Simulation summary

Q: What does HSE06 hybrid DFT give for the complex formed by substitutional C and substitutional Sb in diamond cubic elemental silicon (No. 227) (charge 0, spin 1/2, about C3v symmetry, nucleus: Si with 4 Si at 2.36 Å, 8.08 Å from the atom with the most spin, mean of 3 alike) (remark: the isotropic part lacks core polarization)?
A: The isotropic ²⁹Si hyperfine coupling a is -20.8 MHz and the axial ²⁹Si hyperfine coupling b (A∥ = a + 2b) is -1.18 MHz.

Q: What does PBEsol on HSE06 geometries give for Sb on Si's site in Si2N2O (Cmc21) (charge 0, spin 1/2, about C1 symmetry, nucleus: Si with 1 O at 1.63 Å and 3 N at 1.69 to 1.72 Å, 3.07 Å from the atom with the most spin) (remark: the isotropic part lacks core polarization)?
A: The isotropic ²⁹Si hyperfine coupling a is 6.53 MHz and the axial ²⁹Si hyperfine coupling b (A∥ = a + 2b) is -0.84 MHz.

Task: estimate the r²SCAN on HSE06 geometries result for N on O's site next to interstitial F in α-quartz SiO2 (P3221) (charge -1, spin 1/2, about C1 symmetry, nucleus: Si with 3 O at 1.62 to 1.63 Å and 1 N at 1.69 Å, 1.69 Å from the atom with the most spin) (remark: the isotropic part lacks core polarization).
Answer: isotropic ²⁹Si hyperfine coupling a 33.5 MHz and axial ²⁹Si hyperfine coupling b (A∥ = a + 2b) -2.99 MHz

Q: What does DD-PBE0 on HSE06 geometries give for the complex formed by N-site C and O at an interstitial site in β-trisilicon tetranitride (No. 176) (charge +2, spin 1/2, on the N site with 3 Si at a mean 1.73 Å, about C1 symmetry, nucleus: Si with 3 N at 1.70 to 1.72 Å and 1 C at 1.85 Å, 1.85 Å from the atom with the most spin) (remark: the isotropic part lacks core polarization)?
A: The isotropic ²⁹Si hyperfine coupling a is 37.8 MHz and the axial ²⁹Si hyperfine coupling b (A∥ = a + 2b) is 2.33 MHz.

Task: estimate the PBEsol on HSE06 geometries result for the complex formed by H at an interstitial site and N at an interstitial site in 4H-carborundum (4H polytype, charge +1, spin 1/2, about Cs symmetry, nucleus: Si with 1 N at 1.77 Å and 3 C at 1.82 to 1.88 Å, 1.77 Å from the atom with the most spin) (remark: the isotropic part lacks core polarization).
Answer: isotropic ²⁹Si hyperfine coupling a 8.26 MHz and axial ²⁹Si hyperfine coupling b (A∥ = a + 2b) -0.08 MHz